Calculated properties

We ran TASK on r2SCAN+rVV10 geometries on a short-circuited TiN(111)/Al0.67Sc0.33N(0001)/TiN(111) capacitor with a wurtzite film and Ti-terminated electrodes (8 cation planes thick, ordered alloy with zigzag chains of the rarer cation, rock-salt TiN strained to fit the film, abrupt single-domain model, with Ta in place of the metal of the electrode's first plane at its top interface, at the top electrode) (remark: the same calculation in r2SCAN+rVV10 missed its lab check; the electrode is strained by up to 5.6%; an electrode reconstructed; includes any change in the interface's bonding) and found that its change in the electron barrier on polarization switching (pointing away from the electrode minus toward it) is -0.87 eV.
We ran r2SCAN+rVV10 on rescaled PBEsol geometries on the solute Au on the (100) surface of Cu (copper) (No. 225) (surface: vicinal (9 -1 1) (no reconstruction), step-edge direction: [011], terrace width: 11.4 Å, coverage: 1 Au per 7.6 Å of step, reference: Au substituted for top-layer Cu at mid-terrace) (remark: not checked against measurements) and found that its site energy (in place of a step-edge Cu atom) is -0.04 eV, its site energy (in place of a top-layer Cu atom at the step's foot) is 0.10 eV, its site energy (attached to the step as an adatom, with the extra Cu atom at the bulk's energy) is 0.18 eV and its site energy (as an adatom on the terrace, with the extra Cu atom at the bulk's energy) is 0.59 eV.
When the reaction Ti(N(CH3)2)4(g) + 2 SiH3CH3(g) → TiSi2(s) + 2 HN(CH3)2(g) + 2 CH3NCH2(g) + 2 H2(g) + 2 CH4(g) is calculated with RPBE//rev-vdW-DF2 (remark: this method missed its lab check, putting depositions too far uphill), the electronic reaction energy is 1.08 eV, the reaction free energy with each gas at 1 bar (200 °C) is -2.03 eV, the reaction free energy with each gas at 1 bar (300 °C) is -2.65 eV and the reaction free energy with each gas at 1 bar (400 °C) is -3.27 eV.
When Cr on Zr's site in monoclinic ZrO2 (P21/c) (charge -2, spin 2, about C1 symmetry, nucleus: Cr with 4 O at 1.98 to 2.12 Å, part of the defect and with the most spin) is calculated with DD-PBE0 on HSE06 geometries (remark: not checked against measurements), the quadrupole coupling eQVzz/h of ⁵³Cr is -9.26 MHz.